With PBEsol, we obtain for orthorhombic Ni<sub>2</sub>LaCaSi<sub>4</sub> (Amm2, #38) an atomic volume of 17 Å^3/atom.
Calculations on cubic Fe<sub>2</sub>LiSi (Fm-3m, #225) with HISS (remark: doubtful: the run may have ended in a false, metastable or unconverged electronic or spin state; without LO-TO splitting) yield a highest optical phonon frequency at Γ of 340 cm-1.
With r2SCAN, we obtain for triclinic AlTlZnSe<sub>3</sub>Te (P1, #1) (biaxially strained by -1.5% in the (001) plane) an atomic volume of 28 Å^3/atom.
Calculations on tetragonal Ba<sub>4</sub>SbTe<sub>2</sub>Cl (I4/mmm, #139) with LDA (remark: without LO-TO splitting) yield a highest optical phonon frequency at Γ of 124 cm-1.